Calculations on a Ga atom (bonded to 4 O; to 5 O without the defect; 3.14 Å from the defect) at interstitial H (charge +1; as a hydroxyl; nearest metals Ga at 2.4 Å, Ga at 2.5 Å, Ga at 2.7 Å, Ga at 3.1 Å and Ga at 3.4 Å) in a-Ga-Zn-O (cation ratio Ga:Zn = 5:1) with DFT (r2SCAN) (remark: such values missed their lab check; a learned potential made the glass; includes a lasting rearrangement of the glass) yield a quadrupole coupling C_Q of ⁷¹Ga of 33.4 MHz and a field-gradient asymmetry η of 0.30.